| Crystal | Space group | Case | Method | Remark | Result | experiment |
|---|---|---|---|---|---|---|
| B2 PdAl | Pm-3m | +3.38% shear strain between [110] and [001] | r2SCAN meta-GGA | - | electronic density of states near the Fermi level (within about 0.2 eV) 0.298 states/eV per atom; mean Fermi velocity ⟨v_F⟩ 10.96 10⁵ m/s; ΔE vs. the undeformed cell 4.841 meV/atom; shear stress σ_s 3.292 GPa | - |
| CuCd2InSe4 | Cm | -1% biaxial strain in the (010) plane | DFT (PBEsol) | - | lowest optical phonon frequency at Γ (imaginary shown as negative) 34.23 cm^-1 | - |
| Rb₄Au₂HCl | P2/m | - | DFT (PBEsol) | - | harmonic mean of the directional hole effective masses 1.084 m_e; arithmetic mean of the Voigt and Reuss shear moduli 6.08 GPa; Hill Young's modulus E_H 15.66 GPa; maximum zone-centre vibrational frequency of the computational cell 438.3 cm^-1; Poisson's ratio (Voigt–Reuss–Hill average) 0.289; v_L (polycrystal) 2.135 km/s | - |
| CoSnCl₄F₂ | P1̄ | - | HSEsol | - | volume 20.3 Å^3/atom | - |
| Sc2S2Se | Immm | - | DFT (PBEsol) | - | harmonic mean of the directional hole effective masses 0.307 m_e; arithmetic mean of the Voigt and Reuss shear moduli 36.20 GPa; Hill Young's modulus E_H 90.01 GPa; Poisson's ratio (Voigt–Reuss–Hill average) 0.243; v_L (polycrystal) 5.509 km/s | - |
| Cs₃AuC₄N₄ | R3c | - | vdW-DF-cx | - | harmonic mean of the directional hole effective masses 3.089 m_e | - |
| ordered In₀.₅Al₀.₅Bi | P4̄m2 | - | r2SCAN meta-GGA | without LO-TO splitting | top zone-centre optical mode 293 cm^-1 | - |
| Ca₃Pb₆BiSb₂ | C2/m | - | PET-OMat-S (machine-learned potential) | - | arithmetic mean of the Voigt and Reuss shear moduli 7.67 GPa; Hill Young's modulus E_H 21.40 GPa; Poisson's ratio (Voigt–Reuss–Hill average) 0.394; v_L (polycrystal) 2.307 km/s; S-wave velocity of the polycrystalline material 0.964 km/s; Debye temperature (elastic) 104.0 K | - |
| CoPt₅ | P6̄2m | - | r2SCAN meta-GGA | - | maximum local spin moment 2.377 μ_B | - |
| GeSi3 | Cmcm | -2.25% biaxial strain in the (001) plane | DFT (PBEsol) | - | volume 19.9 Å^3/atom | - |
| ordered TlOCl₀.₅I₀.₅ | Pmm2 | under biaxial strain of +1.2% in the (001) plane | DFT-LDA | - | electronic density of states near the Fermi level (within about 0.2 eV) 0.143 states/eV per atom | - |
| CrAsS4 | C2/m | - | rVV10 | without LO-TO splitting | top zone-centre optical mode 331 cm^-1 | - |
| TaVIr₁₀ | C2/m | - | DFT (PBEsol) | doubtful: it relaxed to a cell whose proportions differ from the given one's by over 8% | electronic density of states near the Fermi level (within about 0.4 eV) 0.706 states/eV per atom; arithmetic mean of the Voigt and Reuss shear moduli 224.3 GPa; Hill Young's modulus E_H 557.3 GPa; maximum zone-centre vibrational frequency of the computational cell 232.7 cm^-1; alloy formation enthalpy from the Cmmm parent compounds VIr₅ and TaIr₅ 7.682 meV/atom; Poisson's ratio (Voigt–Reuss–Hill average) 0.242 | - |
| BSeF | P3m1 | - | DFT-LDA | doubtful | electron band mass 0.39 m_e | - |
| Na₂ScInBr₆ | R3 | - | DFT (PBEsol) | - | harmonic mean of the directional hole effective masses 1.980 m_e; arithmetic mean of the Voigt and Reuss shear moduli 5.97 GPa; Hill Young's modulus E_H 16.11 GPa; C11 25.10 GPa; C12 14.43 GPa | - |
| Cu₄SnSb₁₀ | R3m | - | DFT (PBEsol) | - | arithmetic mean of the Voigt and Reuss shear moduli 15.80 GPa; Hill Young's modulus E_H 40.82 GPa; C11 58.37 GPa; C12 23.98 GPa; C13 16.87 GPa; C33 61.99 GPa | - |
| Zn₃Al₅ | R3̄m | - | DFT (PBEsol) | - | intrinsic resistivity at 300 K 4.9 uOhm cm | - |
| HfSi₄C₅ | P3m1 | - | SCAN+rVV10 | - | volume 11.3 Å^3/atom | - |
| Mo₃Rh₅ | Amm2 | - | DFT (PBEsol) | - | intrinsic resistivity at 300 K 27.7 uOhm cm | - |
| K₂CsOBr | P4/mmm | - | DD-RSH-CAM | - | calculated band gap 3.05 eV | - |
| ordered Sn₀.₅Ge₀.₅Se₂ | C2 | -3% uniaxial deformation along [100] | vdW-DF2 | without LO-TO splitting | top zone-centre optical mode 247 cm^-1 | - |
| Ag2HgSnS4 | I-42m | - | MS0 | - | calculated band gap 0.20 eV | Ag2HgSnS4 (orthorhombic): band gap 1.38 eV (298 K) |
| B₄CO₄ | I4̄ | - | PET-OMAD-S (machine-learned potential) | - | arithmetic mean of the Voigt and Reuss shear moduli 216.8 GPa; Hill Young's modulus E_H 502.8 GPa; C11 465.6 GPa; C12 168.3 GPa; C13 130.7 GPa; C33 429.4 GPa | - |
| manganese diphosphide (MnP₂) | P6/mmm | - | r2SCAN meta-GGA | not the ground state | calculated density 4.347 g cm⁻³; average nearest-neighbor distance 2.582 angstrom; lattice constant a 4.354 angstrom; unit cell dimension c 2.720 angstrom; average distance from the P site to its 3 nearest neighbors 2.514 angstrom | - |
| Ba₂HfO₄ | Pbam | - | r²SCAN+rVV10 | - | electron band mass 0.57 m_e | - |
| Sc₃Li₂Zn | P4/mmm | - | r2SCAN meta-GGA | - | lowest optical phonon frequency at Γ (imaginary shown as negative) 89.48 cm^-1 | - |
| Sc₃Sn | P6₃/mmc | - | HSEsol | - | volume 22.2 Å^3/atom | - |
| AcSeBr | P4/nmm | - | r2SCAN meta-GGA | - | lattice constant a 5.261 angstrom; unit cell dimension c 7.473 angstrom; calculated density 6.195 g cm⁻³; average nearest-neighbor distance 3.182 angstrom; average nearest-neighbor distance around Se (CN = 4) 3.078 angstrom | - |
| Ba2HfOS3 | Immm | - | HSE06 hybrid DFT | without LO-TO splitting | top zone-centre optical mode 360 cm^-1 | - |
| NbNi₃ | Pm3̄n | - | DFT (PBEsol) | - | electronic density of states near the Fermi level (within about 0.2 eV) 0.932 states/eV per atom | - |
| CaGeO | P4/nmm | - | DFT (PBEsol) | - | c-axis resistivity–mean free path product 380.9 10⁻¹⁶ Ω m² | - |
| ordered Cd₀.₅Zn₀.₅Se | P4̄m2 | under biaxial strain of +2% in the (001) plane | DFT (PBEsol) | doubtful | static ε_r 12.1 | - |